DFT results

| Crystal | Space group | Functional | Refractive index at long wavelengths | Electronic permittivity | Refractive index at 589 nm | Birefringence at long wavelengths | Birefringence at 589 nm | Onset of direct absorption at 1 per μm [eV] |
|---|---|---|---|---|---|---|---|---|
| Sr2FePuO6 | P21/c | r²SCAN+U shifted to the HSE06 gap | 2.14 | 4.57 | 2.22 | 0.019 | 0.022 | 2.88 |
| Ca2HgAs2 | Cmc21 | r²SCAN+rVV10 shifted to the HSE06 gap | 3.32 | 11.0 | 3.94 | 0.218 | 0.324 | 1.16 |